First-principles data

rhombohedral LaAlO₃, H in an interstitial position by HSE06 (remark: shallow levels aren't counted) → maximum stable defect charge q 1 e, lowest stable q -1 e
orthorhombic K₄Au₂BiSb (Amm2, orthorhombic) by r2SCAN+rVV10 → Vzz(Au) -45.0 ×10²¹ V/m², asymmetry parameter of the electric field gradient at Au 0.06, Au quadrupolar coupling constant CQ (absolute value) 595 MHz, frequency of the uppermost Au NQR line 298 MHz